Simulation summary

B3LYP-D4/C-PCM run on second intermediate in the aqueous cleavage of the Si-Si bond of SiHF-Si on an edge of a ten-atom cage cut from silicon and capped with H, as on a (100) face (a cluster model of silicon) by OH⁻, 3 further explicit waters, etchant at 1 mol/L, associative path; at this point: with the bond broken and a new group on the center finished: length of the Si–Si bond to the leaving group = 4.201 angstrom, Si–O distance to the incoming group = 1.642 angstrom, angle of the new bond relative to the bond to the leaving group = 42 deg
PBEsol on HSE06 geometries run on periclase (MgO), point defect Hᵢ, defect charge 0, electron spin 1/2, local symmetry close to Td (remark: this charge is never the stable one) finished: spin population summed over all H atoms = 0.46 electrons, spin population summed over all Mg atoms = 0.05 electrons, spin population summed over all O atoms = 0.49 electrons
LC-ωPBE-D3(BJ)/SMD//B3LYP-D4 with no outer waters run on aqueous conversion of [La(NO3)(H2O)7]²⁺ (square antiprismatic, singlet, ligand bound by 1 O) to [La(NO3)(H2O)7]²⁺ (capped square antiprismatic, singlet, ligand bound by 2 O), ligand, in any protonation state: nitrate (remark: not checked against measurements) finished: ΔG°(25 °C) = -9.1 kJ mol⁻¹
PBEsol ΔSCF on r²SCAN geometries run on cubic BN, O_N–v_B complex, charge -2, atom: O with 3 B at 1.52 Å, part of the defect (remark: such values missed their lab check) finished: O 1s core-level shift with respect to O_N in the +1 charge state = -2.89 eV
PBE0-D3(BJ)/SMD//B3LYP-D4 with 12 explicit outer waters run on aqueous half-reaction [RuOF4(OH)]⁻ + 2 H⁺ + 2 e⁻ ⇌ [RuF4(OH)(H2O)]⁻ (remark: the method's mean absolute error on like measurements is 0.19 V; a closed shell was kept, though an open one is lower) finished: standard electrode potential vs SHE = 1.75 V
r²SCAN run on amorphous indium gallium zinc oxide with an atomic ratio of In:Ga:Zn = 3:1:1, O atom (bonded to 4 In; 3.06 Å from the defect) at an O vacancy (charge +2; the missing O was bonded to 1 In and 2 Ga; nearest metals Ga at 2.0 Å, In at 2.1 Å, Ga at 2.3 Å, Zn at 2.7 Å and In at 3.4 Å) (remark: such values missed their lab check; a learned potential made the glass) finished: ¹⁷O quadrupolar coupling constant C_Q = 1.80 MHz, asymmetry ηQ of the quadrupole coupling tensor = 0.65
B3LYP-D4/C-PCM with 12 explicit outer waters run on [VO₂(OH)₂]⁻ anion in water, four-coordinate tetrahedral, total spin 0 finished: V–oxo bond length (avg.) = 1.643 angstrom, mean bond length ⟨V–OH⟩ = 1.804 angstrom, average hydrogen-bond number ⟨NHB⟩ (donor: solute, acceptor: outer waters) = 2, avg. no. of H-bonds accepted from outer H₂O = 6.3
transition-state theory on ωB97M-V//r²SCAN+rVV10 run on methylated a-SiO₂ representing SiOCH, with surface densities of 2.8 nm⁻² for Si-CH₃ and 1.4 nm⁻² for OH, reaction MeSH → SMe* + H* (by S-H scission, opening one of the surface's Si-O bonds; MeSH = methanethiol), 1.45 nm² supercell, gas pressure 10 Pa (remark: r2SCAN+rVV10 missed its lab check on sticking probabilities; one patch of a glass that a learned potential made; the product can fall back, so it assumes a further step that takes 1 s; the slab may have a lower form) finished: log10(r_net / s⁻¹) per site at 150 °C, competing reactions neglected = -12.8, log10(r_net / s⁻¹) per site at 250 °C, competing reactions neglected = -11.8, log10(r_net / s⁻¹) per site at 350 °C, competing reactions neglected = -11.9, log10(r_net / s⁻¹) per site at 450 °C, competing reactions neglected = -12.1